Formula, Space group, Functional, Result
rhombohedral WMnO3, "R-3, no. 148", r2SCAN+U, gap slope with pressure -13.4 meV/GPa; theoretical gap slope with log volume 2.17 eV; theoretical least direct gap slope with log volume 2.16 eV; log moment slope with log volume 0.23; hydrostatic bulk modulus 161 GPa
hexagonal CeI2F, "P63/mmc, no. 194", r2SCAN+rVV10, gap slope with pressure -11.5 meV/GPa; theoretical gap slope with log volume 0.26 eV; theoretical least direct gap slope with log volume 0.26 eV; log moment slope with log volume 0.03; hydrostatic bulk modulus 22.4 GPa
triclinic KHSeO3, "P-1, no. 2", r2SCAN meta-GGA, gap slope with pressure 5.1 meV/GPa; theoretical gap slope with log volume -0.12 eV; theoretical least direct gap slope with log volume -0.63 eV; hydrostatic bulk modulus 23.8 GPa
HfZrRh2Sb2, R3m, r2SCAN meta-GGA, gap slope with pressure 9.6 meV/GPa; theoretical gap slope with log volume -1.46 eV; theoretical least direct gap slope with log volume -0.94 eV; hydrostatic bulk modulus 151 GPa
monoclinic Ru2NiBaO8, "C2/m, no. 12", r2SCAN+U, gap slope with pressure -56.3 meV/GPa; theoretical gap slope with log volume 1.87 eV; theoretical least direct gap slope with log volume 1.87 eV; log moment slope with log volume 0.14; hydrostatic bulk modulus 33.1 GPa
tetragonal V2Ba2OSe2F2, "I4/mmm, no. 139", r2SCAN meta-GGA, gap slope with pressure -27.2 meV/GPa; theoretical gap slope with log volume 1.85 eV; theoretical least direct gap slope with log volume -0.16 eV; log moment slope with log volume 0.19; hydrostatic bulk modulus 68.0 GPa
orthorhombic CuBiLa2Se5, "Cmc21, no. 36", r2SCAN+rVV10, gap slope with pressure -0.7 meV/GPa; theoretical gap slope with log volume 0.05 eV; theoretical least direct gap slope with log volume 0.05 eV; hydrostatic bulk modulus 70.3 GPa
rhombohedral Cr2BaK2O8, "R-3m, no. 166", r2SCAN meta-GGA, gap slope with pressure -4.4 meV/GPa; theoretical gap slope with log volume 0.19 eV; theoretical least direct gap slope with log volume 0.17 eV; hydrostatic bulk modulus 43.2 GPa